Computed values

Ba2FeSbO6 (space group Fm-3m) by PBEsol+DMFT (remark: not the ground state) => maximum dynamically screened moment of a d shell in the paramagnetic state 4.705 Bohr magnetons, largest instantaneous d-electron local moment 4.733 Bohr magnetons
Y3CoZn2 (space group P4/mmm) by PBEsol+DMFT => maximum dynamically screened moment of a d shell in the paramagnetic state 0.503 Bohr magnetons, largest instantaneous d-electron local moment 1.510 Bohr magnetons, quasi-particle mass in units of the bare band mass 1.478
Y3RuZn2 (space group P4/mmm) by PBEsol+DMFT => maximum dynamically screened moment of a d shell in the paramagnetic state 0.060 Bohr magnetons, largest instantaneous d-electron local moment 1.448 Bohr magnetons, quasi-particle mass in units of the bare band mass 1.024
VNO (space group P21/c) by PBEsol+DMFT => maximum dynamically screened moment of a d shell in the paramagnetic state 0.000 Bohr magnetons, largest instantaneous d-electron local moment 1.510 Bohr magnetons
Y2Co3Ge (space group R-3m) by PBEsol+DMFT => maximum dynamically screened moment of a d shell in the paramagnetic state 0.249 Bohr magnetons, largest instantaneous d-electron local moment 1.446 Bohr magnetons, quasi-particle mass in units of the bare band mass 1.407
PtPdSn4 (space group P4/mmm) by PBEsol+DMFT => maximum dynamically screened moment of a d shell in the paramagnetic state 0.013 Bohr magnetons, largest instantaneous d-electron local moment 0.712 Bohr magnetons, quasi-particle mass in units of the bare band mass 1.004
HfTi2InC (space group P4/mmm) by PBEsol+DMFT => maximum dynamically screened moment of a d shell in the paramagnetic state 0.242 Bohr magnetons, largest instantaneous d-electron local moment 1.611 Bohr magnetons, quasi-particle mass in units of the bare band mass 1.249
Ta2Co (space group I4/mcm), +2% (110) biaxial strain by PBEsol+DMFT => maximum dynamically screened moment of a d shell in the paramagnetic state 0.080 Bohr magnetons, largest instantaneous d-electron local moment 1.438 Bohr magnetons, quasi-particle mass in units of the bare band mass 1.078
TaAgPd (space group Ama2) by PBEsol+DMFT => maximum dynamically screened moment of a d shell in the paramagnetic state 0.013 Bohr magnetons, largest instantaneous d-electron local moment 0.796 Bohr magnetons, quasi-particle mass in units of the bare band mass 1.008
CoSn (space group P21/m), constrained to the AuSn lattice by PBEsol+DMFT => maximum dynamically screened moment of a d shell in the paramagnetic state 1.050 Bohr magnetons, largest instantaneous d-electron local moment 1.672 Bohr magnetons, quasi-particle mass in units of the bare band mass 2.970
CoC2N2S2 (space group C2/m), pressurized to 1 GPa by PBEsol+DMFT => maximum dynamically screened moment of a d shell in the paramagnetic state 2.766 Bohr magnetons, largest instantaneous d-electron local moment 2.825 Bohr magnetons
BeNbOsGa (space group F-43m) by PBEsol+DMFT => maximum dynamically screened moment of a d shell in the paramagnetic state 0.036 Bohr magnetons, largest instantaneous d-electron local moment 1.678 Bohr magnetons
TaNiSi (space group F-43m) by PBEsol+DMFT => maximum dynamically screened moment of a d shell in the paramagnetic state 0.043 Bohr magnetons, largest instantaneous d-electron local moment 1.034 Bohr magnetons, quasi-particle mass in units of the bare band mass 1.054
Hf2VCN2 (space group Imm2) by PBEsol+DMFT (remark: not the ground state) => maximum dynamically screened moment of a d shell in the paramagnetic state 0.857 Bohr magnetons, largest instantaneous d-electron local moment 1.934 Bohr magnetons, quasi-particle mass in units of the bare band mass 1.979
L21 TaFe2Al, pressurized to 16 GPa by PBEsol+DMFT => maximum dynamically screened moment of a d shell in the paramagnetic state 0.000 Bohr magnetons, largest instantaneous d-electron local moment 1.583 Bohr magnetons
BaSrLaRuO6 (space group R3), +1.5% axial strain in the [11-20] direction by PBEsol+DMFT (remark: not the ground state) => maximum dynamically screened moment of a d shell in the paramagnetic state 2.400 Bohr magnetons, largest instantaneous d-electron local moment 2.709 Bohr magnetons